DFT results

Within LDA, CrCu<sub>2</sub>ZnN in P4/mmm is found to have a cell volume per atom of 11 A^3/atom.
Within MACE-MPA-0 (machine-learned potential), TiPt<sub>9</sub>Cu<sub>2</sub> in I4/mmm (I4/mmm ordered phase, 56% dissimilar pairs) is found to have a cell volume per atom of 15 A^3/atom.
Within r²SCAN, TiCo<sub>4</sub>Ge<sub>3</sub> in I4/mmm (-2.4% equibiaxial strain in (001)) is found to have a density of states N(E) averaged over approximately E<sub>F</sub> ± 0.2 eV of 0.332 states/eV per atom, a spin polarization near the Fermi level of 74.52 % and a maximum local spin moment of 1.044 Bohr magnetons.
Within EV93, AlGa3S4I4 in Cm (remark: doubtful) is found to have an average electron effective mass of 0.50 mₑ.
Within SevenNet-l3i5 (machine-learned potential), TlYbF3 in Pm-3m is found to have a modulus of rigidity (Hill average) of 29.50 GPa, an E<sub>VRH</sub> of 75.24 GPa, an elastic constant C<sub>11</sub> of 119.5 GPa, an elastic constant C<sub>12</sub> of 23.87 GPa, an elastic constant C<sub>44</sub> of 21.14 GPa and a Poisson's ratio ν<sub>H</sub> in the Hill approximation of 0.275.
n-butane (C<sub>4</sub>H<sub>10</sub>) (at 3 GPa) was studied in rVV10, where its cell volume per atom equals 6 A^3/atom.
Within r²SCAN+D3(BJ)-ATM, Nb<sub>3</sub>W<sub>5</sub> in Im-3m is found to have a density of states N(E) averaged over approximately E<sub>F</sub> ± 0.2 eV of 0.450 states/eV per atom.
Lu<sub>4</sub>CuIn<sub>3</sub> in P4/mmm (+0.8% equibiaxial strain in (001)) was studied in PBEsol, where its cell volume per atom equals 23 A^3/atom.
Co<sub>2</sub>Ag<sub>2</sub>Ir<sub>3</sub> in Cm (-1.6% equibiaxial strain in (001)) was studied in r²SCAN (remark: doubtful), where its cell volume per atom equals 14 A^3/atom.
Within r²SCAN, TiFe<sub>2</sub>Al in P4/mmm (-1.5% equibiaxial strain in (100)) (remark: doubtful: the run may have ended in a false, metastable or unconverged electronic or spin state) is found to have a softest optical mode frequency at q = 0 (negative if unstable) of -436.4 cm-1.
copper aluminum ditelluride (CuAlTe<sub>2</sub>) in I-42d ([100] axis strained uniaxially by +0.8%) was studied in HSE06, where its theoretical minimum direct band gap equals 2.188 eV, its strain energy equals 0.212 meV atom⁻¹ and its σ<sub>uniaxial</sub> (tensile > 0) equals 0.328 GPa. As measured, unstrained CuAlTe2 (chalcopyrite, I-42d) has a band gap of 2.06 eV (300 K).
NiNb in Pm-3m was studied in r²SCAN, where its cell volume per atom equals 14 A^3/atom.
Within vdW-DF-cx, rock salt mercury sulfide is found to have a density of states N(E) averaged over approximately E<sub>F</sub> ± 0.2 eV of 0.433 states/eV per atom, an average Fermi velocity of 5.248 10⁵ m/s, a modulus of rigidity (Hill average) of 28.56 GPa, an E<sub>VRH</sub> of 77.20 GPa, a structural energy difference relative to the P3221 form of 44.08 meV atom⁻¹ and a transverse acoustic velocity v<sub>T</sub> in polycrystalline form of 1.748 km s⁻¹. Experiment gives HgS (cinnabar, P3121) a transverse speed of sound of 1.27 km/s.
Within AM05, InAlO<sub>3</sub> in R3c is found to have a cell volume per atom of 10 A^3/atom.
orthorhombic calcium zirconate in Pnma ([010] axis strained uniaxially by -0.8%) was studied in PET-OMAD-S (machine-learned potential), where its strain energy equals 0.626 meV atom⁻¹ and its σ<sub>uniaxial</sub> (tensile > 0) equals -1.963 GPa.
Within PBEsol, Zr3TiO8 in P-43m (+2.4% biaxial strain in the (001) plane, other dimensions held) (remark: doubtful: two programs disagree under PBEsol) is found to have an average electron effective mass of 2.60 mₑ.
Sc4Mn2Fe2Si3Ge in Pm (-3% biaxial strain in the (010) plane) was studied in HSE06, where its density of states N(E) averaged over approximately E<sub>F</sub> ± 0.4 eV equals 0.364 states/eV per atom, its spin polarization near the Fermi level equals -31.83 % and its maximum local spin moment equals 3.880 Bohr magnetons.
TaRhCoHg in I-4m2 was studied in LDA, where its density of states N(E) averaged over approximately E<sub>F</sub> ± 0.2 eV equals 0.455 states/eV per atom and its average Fermi velocity equals 4.651 10⁵ m/s.
Fe2Co9Pd in P3m1 was studied in EAM (force field), where its modulus of rigidity (Hill average) equals 54.48 GPa, its E<sub>VRH</sub> equals 147.5 GPa, its elastic constant C<sub>11</sub> equals 236.6 GPa, its elastic constant C<sub>12</sub> equals 152.2 GPa, its elastic constant C<sub>13</sub> equals 108.1 GPa and its elastic constant C<sub>33</sub> equals 306.9 GPa.
Within MVS, InAl<sub>3</sub>P<sub>4</sub> in Amm2 (using the GaAl<sub>3</sub>P<sub>4</sub> cell parameters) is found to have a theoretical minimum direct band gap of 1.897 eV.
PbCrF<sub>6</sub> in Fm-3m was studied in SCAN, where its magnetic moment per atom equals 0.2 μB/atom.
Within vdW-DF-cx, MnNi<sub>4</sub>Ge<sub>6</sub> in I-42m is found to have a magnetic moment per atom of 0.4 μB/atom.
ZrRu3N4 in Cmmm (at 3 GPa) was studied in MACE-MPA-0 (machine-learned potential), where its cell volume per atom equals 10 A^3/atom.
Within r²SCAN, CaCdCu4O6 in Pmm2 is found to have a lattice parameter along the a axis of 4.032 Å, a cell length b of 10.11 Å, a unit-cell edge length c of 3.540 Å, a density of 5.786 g/cm^3 and an average nearest-neighbor distance ⟨d<sub>NN</sub>⟩ of 1.940 Å.
chromium (Cr) in Im-3m (-1% equibiaxial strain in (001)) was studied in r²SCAN, where its R at 589 nm equals 61.75 %, its n(589 nm) equals 5.023 and its n(193 nm) equals 0.511. In experiments on unstrained Cr (Im-3m), the refractive index is 3.1348 (at 633 nm).
Ag7AuCd2Sb in Cm was studied in MACE-MPA-0 (machine-learned potential) (remark: without LO-TO splitting), where its ω<sub>max</sub>(Γ) equals 124 cm-1.
Within SOGGA11, Ba2OHI in C2/m is found to have a theoretical band gap of 3.9 eV.
Within PBEsol, Ga<sub>3</sub>AlN<sub>3</sub>P in R3m (-1.5% equibiaxial strain in (0001)) is found to have a cell volume per atom of 13 A^3/atom.
Within AM05, Ca4Bi2O in I4/mmm is found to have an average electron effective mass of 0.19 mₑ.
CsCuSe in Cmcm was studied in PBEsol, where its softest optical mode frequency at q = 0 (negative if unstable) equals 22.11 cm-1.
Within r²SCAN, Hf<sub>3</sub>TiC<sub>2</sub>S<sub>2</sub> in P3m1 is found to have a cell volume per atom of 14 A^3/atom.
Within PBEsol, In<sub>7</sub>N<sub>2</sub>PAs<sub>4</sub> in Imm2 is found to have a cell volume per atom of 24 A^3/atom.